metallic silver (Fm-3m, #225), (111)[1-10] shear loading, all other σ$_{ij}$ = 0
functional: r2SCAN
length of the most stretched Ag–Ag bond at 14% shear strain: 3.106 angstrom
length of the most stretched Ag–Ag bond at 17.5% shear strain: 3.169 angstrom